First-principles data

AuNi2InSb (space group P3m1)
functional: DFT-HSE06
lowest ω_opt(Γ) (< 0 if imaginary): 69.53 1/cm

TaCo6Ti5 (space group Cmmm)
functional: PET-OMat-S (machine-learned potential)
lowest ω_opt(Γ) (< 0 if imaginary): 103.4 1/cm

BeCuGaS3 (space group Cc)
functional: MACE-MPA-0+D3(BJ) (machine-learned potential)
lowest ω_opt(Γ) (< 0 if imaginary): 74.06 1/cm

BaSrPb (space group P4/nmm)
functional: PET-OMat-S (machine-learned potential)
lowest ω_opt(Γ) (< 0 if imaginary): 35.40 1/cm

Ru2Co5Ni (space group I4/mmm)
functional: DFT-PBEsol
lowest ω_opt(Γ) (< 0 if imaginary): 103.0 1/cm

CaCuOS (space group P63mc)
functional: DFT-PBEsol
lowest ω_opt(Γ) (< 0 if imaginary): 59.96 1/cm

C4H8N2Te4 (space group C2/m)
functional: r2SCAN+D3(BJ)
lowest ω_opt(Γ) (< 0 if imaginary): 25.22 1/cm

Ti2Ir2In (space group P4/mbm)
functional: MACE-MPA-0 (machine-learned potential)
lowest ω_opt(Γ) (< 0 if imaginary): 64.24 1/cm

Rb2SrZn2S4 (space group C2/m)
functional: PET-MAD-S 1.6 (machine-learned potential)
lowest ω_opt(Γ) (< 0 if imaginary): 51.69 1/cm

MgCoAl4O8 (space group F-43m)
functional: DFT-PBEsol
lowest ω_opt(Γ) (< 0 if imaginary): 207.9 1/cm

C10F4N4S4 (space group P21/c), on the lattice of C10H4N4S4
functional: rVV10
lowest ω_opt(Γ) (< 0 if imaginary): 38.76 1/cm

MnTiSb2 (space group P-3m1)
functional: DFT-HSE06
lowest ω_opt(Γ) (< 0 if imaginary): 125.3 1/cm

LaAlGe (space group P-6m2)
functional: PET-OMAD-S (machine-learned potential)
lowest ω_opt(Γ) (< 0 if imaginary): 36.40 1/cm

In2Ga5P6Sb (space group R3m)
functional: PET-OMat-S (machine-learned potential)
lowest ω_opt(Γ) (< 0 if imaginary): 24.18 1/cm

Hg3Zn3SSe5 (space group P3m1)
functional: DFT-PBEsol
lowest ω_opt(Γ) (< 0 if imaginary): 17.25 1/cm

CBrN (space group P4/nmm), at 1.5 GPa
functional: PET-OMAD-S+D3(BJ) (machine-learned potential)
lowest ω_opt(Γ) (< 0 if imaginary): 83.57 1/cm